Simulation summary

B substituting for one Co atom at a depth of 0.1 Å in Co/Si-terminated CoSi(100) by RPBE on rescaled rev-vdW-DF2 geometries (remark: the same calculation in rev-vdW-DF2 missed its lab check on pure metals; the clean slab may be magnetic) -> reaction energy for substituting B for Co, consuming BH3(g) and releasing 3/2 H2(g) and ferromagnetic Co(s) 0.57 eV
amorphous In-Ga-Zn-O (In:Ga:Zn = 1:1:2), Zn atom (bonded to 4 O; 3.40 Å from the defect) at an O vacancy holding one H (charge +1; as H on metal; the missing O was bonded to 2 Ga and 1 Zn; nearest metals Ga at 1.8 Å, Ga at 2.1 Å, Ga at 3.2 Å, Zn at 3.4 Å and Zn at 3.4 Å) by r2SCAN meta-GGA (remark: not checked against measurements; a learned potential made the glass; includes a lasting rearrangement of the glass; without the cell's charged background, about 0.2 eV higher per unit of positive charge; with the core hole its sign may differ) -> initial-state zinc 1s core-electron binding energy minus its mean value in the film without defects -0.14 eV, initial-state ΔBE(Zn 1s) vs. the same atom without the defect 0.06 eV
gallium zinc oxide (amorphous, 1 Ga per 5 Zn), O atom (bonded to 4 Zn; 2.50 Å from the defect) at an O vacancy holding one H (charge -1; as H on metal; the missing O was bonded to 4 Zn; nearest metals Zn at 1.7 Å, Zn at 2.1 Å, Zn at 2.2 Å, Zn at 2.7 Å and Ga at 3.1 Å) by r2SCAN meta-GGA (remark: such values missed their lab check; a learned potential made the glass; it may ionize in a larger cell; metals trap two of the electrons, and in HSE06 such forms are almost never as stable as charge +1) -> nuclear quadrupole coupling constant C_Q of ¹⁷O 2.87 MHz, quadrupole asymmetry parameter η 0.52
gaseous Mo(NtBu)2F2, name: bis(tert-butylimido)difluoromolybdenum by ωB97M-V without VV10//ωB97X-D3(BJ) (remark: not checked against measurements) -> static electronic polarizability (αxx + αyy + αzz)/3 23.7 Å³
C in place of one Rh atom 5.2 Å below the Rh(110) surface, C relaxes off the site by rev-vdW-DF2 -> h_C above the clean-surface top atomic plane -3.99 Å, shift of C from its lattice site 1.77 Å, distance between C and the closest Rh atom 1.96 Å, Bader net atomic charge Q(C) -0.44 e, Δr_max (host atoms) 0.09 Å
a-Al2O3 with an OH site density of 7.2 sites/nm², reaction O-H* + MoOCl4 → O-MoOCl3* + HCl at a full inhibitor layer of (dimethylamino)trimethylsilane (bound by SiMe3(NMe2) + H* → SiC3H9* + C2H7N; 2.7 per nm²), less one molecule per cell,, 10 Pa gas pressure, 1.11 nm² cell by transition-state theory on HSE06-D3(BJ)//r2SCAN+rVV10 (remark: not checked against measurements; one patch of a glass that a learned potential made; the slab has a lower form; with estimated vibrations) -> Arrhenius parameter Ea for the rate constant from the adsorbed state at 400 °C 0.03 eV, common logarithm of the forward reaction rate coefficient (per second, from the adsorbed state) at 400 °C 12.0, log10 of the reverse rate constant in s⁻¹ at 400 °C 6.1, log10 of the probability of reaction per gas-surface collision at 400 °C 0.0
gaseous Sb(OMe)2, name: dimethoxoantimony by ωB97X-D3(BJ) -> Sb–O interatomic distance (central atom to ligand) 1.953 Å, ∠O–Sb–O 97 deg
stack of 4 MoS2 monolayers arranged as AbA CaC AcA CaC, stacking written from the bottom layer up, anion sites capitalized by rev-vdW-DF2 (remark: not checked against measurements) -> absolute VBM position (referenced to the vacuum above) -5.556 eV, conduction-band minimum (CBM) measured from the upper-surface vacuum level -4.578 eV
isolated neutral Zr–Hg atom pair, lowest electronic state found, relative to the separated-atom limit by scalar-relativistic r2SCAN (remark: not checked against measurements; r2SCAN's free Zr atom has a configuration that isn't the lowest in CCSD(T)) -> interaction energy at a separation of 1.1 Å 171.7 eV, interaction energy at a separation of 1.2 Å 112.0 eV, interaction energy at a separation of 1.3 Å 74.24 eV, interaction energy at a separation of 1.4 Å 49.88 eV, interaction energy at a separation of 1.5 Å 33.75 eV, interaction energy at a separation of 1.6 Å 22.93 eV
orthorhombic LaMg2Pd (Cmcm), r²SCAN geometry, a < c < b setting by HSE06 hybrid DFT -> ballistic-limit conductance per cross-sectional area, current crossing the (001) plane 0.332 ×10¹⁵ S/m², ballistic-limit conductance per cross-sectional area, current crossing the (100) plane 0.439 ×10¹⁵ S/m², ballistic-limit conductance per cross-sectional area, current crossing the (010) plane 0.210 ×10¹⁵ S/m², ballistic-limit conductance per cross-sectional area, current crossing the (110) plane 0.416 ×10¹⁵ S/m², ballistic-limit conductance per cross-sectional area, current crossing the (101) plane 0.421 ×10¹⁵ S/m², ballistic-limit conductance per cross-sectional area, current crossing the (011) plane 0.301 ×10¹⁵ S/m²
amorphous In-Ga-Zn oxide (In:Ga:Zn = 1:1:4), O atom (bonded to 2 Ga and 2 Zn; 2.81 Å from the defect) at interstitial H (charge -1; as H on metal; nearest metals Ga at 1.5 Å, Ga at 2.3 Å, Zn at 2.5 Å, Zn at 3.0 Å and Ga at 3.1 Å) by r2SCAN meta-GGA (remark: such values missed their lab check; a learned potential made the glass; usually not the lowest form at this charge) -> nuclear quadrupole coupling constant C_Q of ¹⁷O 2.90 MHz, quadrupole asymmetry parameter η 0.79
reaction NiCp2* → Ni(cyclo[CCHCHCHCH])(Cp)* + H* on Ni/Si-terminated NiSi(111) by RPBE//rev-vdW-DF2 (remark: this method puts whole depositions too far uphill) -> reaction energy E_rxn, non-interacting separate adsorbates -1.19 eV
gaseous TiCl2(NSi2H6), name: dichloro(disilylamido)titanium by ωB97M-V//ωB97X-D3(BJ) (remark: not checked against measurements) -> EA_ad 1.92 eV
Mo self-adatom at a close-packed step on Mo(110), Ag impurities filling alternate edge positions by DFT (PBEsol) (remark: the same calculation in r2SCAN+rVV10 missed its lab check on barriers; the adatom is metastable, as it's lower once it enters or rearranges the surface; the added element's arrangement is assumed) -> activation energy for adatom hopping on the upper terrace 0.689 eV, Ed for hopping along the lower side of the step edge 0.863 eV, activation energy for hopping down over the step edge, starting at the upper edge 2.290 eV, ΔEES for the hopping mechanism, ETS(descent) − ETS(terrace) 2.092 eV, descent saddle-point energy for the exchange mechanism, relative to the upper-edge adsorption site 0.413 eV, ΔEES for the exchange mechanism, ETS(descent) − ETS(terrace) 0.215 eV
amorphous InGaZnO4 of low density (5.24 g/cm³), In atom (bonded to 6 O at 2.09 to 2.28 Å), defect-free, quenched sample 6 by r2SCAN with semicore states (remark: such values missed their lab check, which had only other elements; a learned potential made the glass) -> quadrupole coupling constant C_Q of ¹¹⁵In -214 MHz
monoclinic hafnium oxide, point defect Ti_{i}, charge +1, spin 1/2, about Ci symmetry, nucleus: Ti with 6 O at 2.02 to 2.52 Å and 2 Hf at 2.51 Å, part of the defect and with the most spin by r2SCAN on HSE06 geometries (remark: not checked against measurements) -> nuclear quadrupole coupling constant CQ of ⁴⁷Ti 90.0 MHz
TaN(100) (cubic, clean, distorted), C atom (bonded to H, C and N, and to Ta of the surface; one of 2 alike) of intact adsorbed pyridine, adsorbed at a surface density of 0.65 × 10¹⁴ per cm² by r2SCAN ΔSCF on r2SCAN+rVV10 geometries (remark: not checked against measurements; the thin slab distorts; the surface is metastable, as it has a lower form; the slab is probably too thin, so it may be 0.4 eV off) -> core-level C 1s binding-energy shift (relative to C bonded to H, N and C in gaseous pyridine, after adding the adsorbate-free surface's work function) -2.70 eV, initial-state part of the C 1s shift (relative to C bonded to H, N and C in gaseous pyridine, after adding the adsorbate-free surface's work function) 0.10 eV, final-state (screening) part of the C 1s shift (relative to C bonded to H, N and C in gaseous pyridine, after adding the adsorbate-free surface's work function) -2.80 eV
interstitially incorporated Cu in amorphous Na2Si2O5, defect charge +1, ensemble average over cells by r2SCAN meta-GGA (remark: a learned potential made the glass) -> Bader charge of copper (Cu) at the beginning of the diffusion hop 0.59 e, total spin magnetic moment at the initial NEB endpoint 0 μB, nearest-neighbor distance of Cu in the initial state of migration 1.81 Å, elastic strain energy of the glass network at the start of migration 1.31 eV
SiCl3 + NH2 dissociation channel of the isolated SiCl3(NH2) molecule by B2GP-PLYP-D3(BJ)//ωB97X-D3(BJ) (remark: not checked against measurements) -> dissociation energy at 0 K 4.62 eV
the reaction CH3CH2C* → CH3CHC* + H* on Ru(0001) by harmonic transition-state theory on optB88-vdW//rev-vdW-DF2 (remark: the same calculation in rev-vdW-DF2 missed its lab check on barriers) -> log₁₀ of the forward rate constant kf (s⁻¹) at 200 °C 9.1, log₁₀ of the forward rate constant kf (s⁻¹) at 300 °C 9.7, log₁₀ of the forward rate constant kf (s⁻¹) at 400 °C 10.1, log10 of the reverse rate constant in s⁻¹ at 300 °C, per site at unit coverages 8.0
tetragonal RbAg5Se3 (P4/nbm), structure optimized with r2SCAN by DFT (PBEsol) (remark: its Fermi surface is small, so slight doping could change this greatly) -> ballistic-limit conductance per cross-sectional area, current crossing the (001) plane 0.0252 ×10¹⁵ S/m², ballistic-limit conductance per cross-sectional area, current crossing the (100) plane 0.0567 ×10¹⁵ S/m², ballistic-limit conductance per cross-sectional area, current crossing the (110) plane 0.0557 ×10¹⁵ S/m², ballistic-limit conductance per cross-sectional area, current crossing the (101) plane 0.0518 ×10¹⁵ S/m², ballistic-limit conductance per cross-sectional area, current crossing the (111) plane 0.0528 ×10¹⁵ S/m²
the gas-phase dissociative ionization e⁻ + V(NH2)4 → V(NH2)3 + NH2⁺ + 2 e⁻ by B2GP-PLYP-D3(BJ)//ωB97X-D3(BJ) (remark: not checked against measurements) -> minimum energy thermochemically required for the reaction at 0 K 14.52 eV
Mo(NH2)* → Mo(NH)* + H* on the Mo/N-terminated β-Mo2N(001) surface by RPBE//rev-vdW-DF2 (remark: this method puts whole depositions too far uphill; the program warned about an electronic state) -> reaction energy E_rxn, non-interacting separate adsorbates 0.12 eV
gaseous cod, name: 1,5-cyclooctadiene by binary-encounter-Bethe (BEB) theory on Hartree-Fock orbitals with an ωB97M-V threshold (remark: not checked against measurements) -> electron collisional ionisation rate coefficient in a Maxwellian plasma with kT_e = 2 eV 5.4e-16 m³/s, electron collisional ionisation rate coefficient in a Maxwellian plasma with kT_e = 3 eV 4e-15 m³/s, electron collisional ionisation rate coefficient in a Maxwellian plasma with kT_e = 5 eV 2.5e-14 m³/s, electron collisional ionisation rate coefficient in a Maxwellian plasma with kT_e = 10 eV 1.3e-13 m³/s
hexagonal La2O3 (P-3m1), Ti on La's site, charge +1, atom: O with 1 Ti at 1.83 Å and 3 La at 2.43 Å, 1.8 Å from the defect by HSE06 ΔSCF on r2SCAN geometries (remark: such values missed their lab check) -> ΔEB(O 1s) relative to the same site in the perfect lattice 1.40 eV, O 1s binding energy minus its site-averaged value in the defect-free lattice 1.53 eV
L12 Pt3Zn (Pm-3m) by r2SCAN + Boltzmann transport with electron-phonon scattering (remark: this method missed its lab check) -> resistivity due to electron-phonon scattering at 295 K 14.9 micro-ohm cm, λ_mfp at 295 K, from ρλ/ρe-ph 4.49 nm
antipolar orthorhombic (Pbca) ZrO2 with Ce on 12.5% of the cation sites, with the dopants clustered on neighbouring sites, no external stress, supercell composition Zr28Ce4O64 by r2SCAN+rVV10 -> effective coordination number around Ce 6.8, average bond length of Ce 2.271 Å, effective coordination number around Zr 6.8, average bond length of Zr 2.154 Å, effective coordination number around O 3.4, average bond length of O 2.163 Å
isolated neutral Kr–Zr atom pair, lowest electronic state identified by scalar-relativistic r2SCAN -> energy separation of the two lowest-lying electronic configurations found at an internuclear distance of 1.6 Å 0.19 eV, energy separation of the two lowest-lying electronic configurations found at an internuclear distance of 1.8 Å 0.12 eV, energy separation of the two lowest-lying electronic configurations found at an internuclear distance of 2 Å 0.14 eV, energy separation of the two lowest-lying electronic configurations found at an internuclear distance of 2.2 Å 0.07 eV, energy separation of the two lowest-lying electronic configurations found at an internuclear distance of 2.4 Å 0.22 eV, energy separation of the two lowest-lying electronic configurations found at an internuclear distance of 2.6 Å 0.24 eV
amorphous In-Ga-Zn oxide (In:Ga:Zn = 5:1:6), O atom (bonded to 1 In, 1 Ga and 2 Zn; 2.68 Å from the defect) at an O vacancy holding two H (charge 0; as two H on metals; the missing O was bonded to 1 In, 1 Ga and 1 Zn; nearest metals Zn at 1.9 Å, Ga at 1.9 Å, In at 2.3 Å, Zn at 3.4 Å and Zn at 3.5 Å) by r2SCAN meta-GGA (remark: such values missed their lab check; a learned potential made the glass) -> nuclear quadrupole coupling constant C_Q of ¹⁷O 2.83 MHz, quadrupole asymmetry parameter η 0.78
isolated neutral V–Tl atom pair, lowest electronic state found, relative to the separated-atom limit by scalar-relativistic Hartree-Fock (remark: not checked against measurements; lacks spin-orbit coupling, which matters here) -> interaction energy at a separation of 1 Å 186.1 eV, interaction energy at a separation of 1.1 Å 124.3 eV, interaction energy at a separation of 1.2 Å 84.80 eV, interaction energy at a separation of 1.3 Å 58.05 eV, interaction energy at a separation of 1.4 Å 40.12 eV, interaction energy at a separation of 1.5 Å 27.95 eV
zinc blende Si0.5Ge0.5 (F-43m), point defect H_{i}, alloy with ordered site occupancy, spin-only moment 0 μ_B at charge state +1, 1 μ_B at charge state 0, higher-energy metastable configuration at charge state 0 by HSE06 hybrid DFT (remark: one charge is never the lowest (negative U)) -> charge-state transition level (+1/0) referenced to the VBM 0.84 eV, charge-state transition level (+1/0) under the CBM 0.25 eV
second transition state in the aqueous cleavage of the Si-Si bond of Si(GeH3)(SiH3)(OH)-SiH3 (a cluster model of SiGe) by OH⁻, 3 further explicit waters, etchant at 1 mol/L, associative path; at this point: Si-Si breaks by B3LYP-D4/C-PCM -> silicon–silicon separation along the bond to the leaving group 2.939 Å, absolute value of the imaginary frequency 124 1/cm